Compound & Case & Method & Remark & Initial-state chemical shift of the O 1s binding energy from its mean in the defect-free film [eV] & Initial-state chemical shift of the O 1s XPS binding energy from the same atom's defect-free value [eV] \\
\hline
amorphous InGaZnO4 (cooled at 270 K/ps) & O atom (bonded to 1 Ga and 2 Zn; to 1 In, 1 Ga and 2 Zn without the defect; 2.08 Å from the defect) at interstitial H (charge -1; as a hydroxyl; nearest metals Zn at 2.5 Å, Ga at 2.8 Å, In at 2.9 Å, Zn at 3.0 Å and Ga at 3.1 Å) & r2SCAN & not checked against measurements; a learned potential made the glass; metals trap two of the electrons, and in HSE06 such forms are almost never as stable as charge +1; includes a lasting rearrangement of the glass; without the cell's charged background, about 0.2 eV higher per unit of positive charge; with the core hole its sign may differ & -0.22 & -0.56 \\